Calculated properties

ZrO2: monoclinic ZrO2 with 2 Al and 1 Cl added, and 2 Zr removed, in charge state −1, structure c9b174 by PBEsol -> ΔE vs. initial structure -0.99 eV
B2 FeRh (Pm-3m) by DFT-r2SCAN -> enthalpy of formation -0.23 eV per atom
Zr2Cu3Al10 (P4/mmm), He interstitial defect by DFT-r2SCAN -> binding energy for single-He insertion -1.75 eV, volume change on inserting one He atom 6.2 Å³, ΔM_tot of the cell on adding one He atom 0.00 μ_B
half-Heusler zirconium nickel tin, (111) slab, no spin by r2SCAN+rVV10 -> specific surface energy 2.11 J/m^2